Mg₄IrPtAl₂ (#187); GGA-PBEsol; lowest zone-center optical phonon frequency (negative if imaginary): 74.74 cm^-1
Cr₄AlGeC₂ (#187); GGA-PBEsol; lowest zone-center optical phonon frequency (negative if imaginary): 90.66 cm^-1